Simulation summary

Compound  Symmetry  Theory  Result
AgCu₄(PO₄)₃  C2/c  r2SCAN+U  n(O 2p) per atom summed over filled states 5.1; occupied O 2p band centre relative to the VBM -3.89 eV
Ba4MgIr3O12  R-3m  r²SCAN  theoretical SOC-corrected band gap 0.00 eV
ErFe₂B₂  I4/mmm  r²SCAN  K 162 GPa
Sr4NiSb3O12  Im-3m  r2SCAN+U  net spin moment 0.09 Bohr magnetons per atom
BaRhSi2  Cmcm  r²SCAN  worst-axis resistivity scaling figure of merit ρ0 × λ 40.0 ×10⁻¹⁶ Ω m²
Re₂P  Pnma  r²SCAN  ε2 at 3 eV excluding the intraband (Drude) term 23; ε2 at 5 eV excluding the intraband (Drude) term 18
Ca₃Mg₉Rh₂  Immm  r²SCAN  shortest Mg–Rh bond length 2.70 angstrom; smallest magnesium–magnesium separation d_min 2.80 angstrom; shortest Ca–Rh bond length 2.95 angstrom; shortest Ca–Mg bond length 3.32 angstrom
TlCuPaS4  P21/m  r²SCAN  n(Tl 6s) per atom summed over filled states 1.9; EF-referenced center of mass of the occupied Tl 6s partial DOS -4.66 eV; n(Tl 6p) per atom summed over filled states 0.8; n(Cu 3d) per atom summed over filled states 9.6; EF-referenced center of mass of the occupied Cu 3d partial DOS -2.85 eV; n(Pa 6d) per atom summed over filled states 2.7
TiTaFe2  P4/mmm  r²SCAN  worst-axis resistivity scaling figure of merit ρ0 × λ 10.9 ×10⁻¹⁶ Ω m²; spin polarization P of the electric current 67 %
InAlF₆  P3̄1c  r²SCAN  valence-band separation Ev1 − Ev2 0.00 eV
Y₃Mg₂Pd₂CuAl  Amm2  r²SCAN  n(Y 4d) per atom summed over filled states 2.1; EF-referenced center of mass of the occupied Y 4d partial DOS -2.06 eV; n(Pd 4d) per atom summed over filled states 9.3; EF-referenced center of mass of the occupied Pd 4d partial DOS -3.49 eV; n(Cu 3d) per atom summed over filled states 9.8; EF-referenced center of mass of the occupied Cu 3d partial DOS -3.41 eV
FeHf₂F₁₁  Ibam  r2SCAN+U  mean Bader atomic volume of iron 7.7 Å3; mean Bader atomic volume of hafnium 9.7 Å3; mean Bader atomic volume of fluorine 14.1 Å3